Computed values

Nb$_6$O (011) [Fddd] by r2SCAN meta-GGA => E$_{surf}$ 2.57 J/m²
InGa$_3$Ge$_2$S$_2$ (11-1) [C2] by r2SCAN meta-GGA => E$_{surf}$ 0.61 J/m²
KCu$_2$H$_3$P$_2$O$_8$F$_2$ (001) [C2/m], another termination by r2SCAN meta-GGA => E$_{surf}$ 0.75 J/m²
KBa$_2$Au$_4$ (001) [I-42d] by r2SCAN meta-GGA => E$_{surf}$ 0.42 J/m²
ZnIn2SnSb4 [I-42m], (101) surface by r2SCAN+rVV10 => E$_{surf}$ 0.72 J/m²
Co$_2$Ir$_3$ (0001) [R-3m] by r2SCAN meta-GGA => E$_{surf}$ 1.83 J/m²
Pt$_2$CoAl (212) [P4/mmm] by r2SCAN meta-GGA => E$_{surf}$ 1.90 J/m²
Nb$_2$Co$_3$Al (11-21) [P6$_3$/mmc] by r2SCAN meta-GGA => E$_{surf}$ 2.62 J/m²
AgAl$_2$F$_7$ (-111) [P-1] by r2SCAN meta-GGA (remark: perhaps lowered by a distortion) => E$_{surf}$ 0.60 J/m²
W$_2$Tc$_3$ (110) [P4$_2$/mnm] by r2SCAN meta-GGA => E$_{surf}$ 3.10 J/m²
Y$_2$Ni$_2$O$_7$ (331) [Fd-3m], without spin polarization by r2SCAN+U (remark: may be polar) => E$_{surf}$ 1.56 J/m²
zinc-blende ZnTe (110) by r2SCAN+rVV10 => E$_{surf}$ 0.44 J/m²; vs experimental value: surface energy 0.56 J/m² ((110) face, fracture energy, fracture experiments)